- dimolybdenum carbide (P-31m), Si_C defect (site 1 of 2), 1 out of 9: AM05 (remark: doubtful: it includes the strain energy of another functional's geometry) substitution energy E_sub 2.88 eV
- corundum-type gallium oxide, Pd_Ga defect, 1 out of 16: r²SCAN+D3(BJ)-ATM substitution energy E_sub 4.96 eV
- Mg3Au2Ag2 (R-3m): LDA (remark: doubtful: it includes the strain energy of another functional's geometry) E_form -0.41 eV atom⁻¹
- Co3Ga2Ge (Cmmm), Si substituting for Ge, 1 in 4: r²SCAN D(E) averaged from about 0.4 eV below to about 0.4 eV above EF 0.363 states/eV per atom, spin polarisation near the Fermi level 23.71 %, total spin moment ms of the cell 7.544 μ_B, largest atomic spin magnetic moment 0.747 μ_B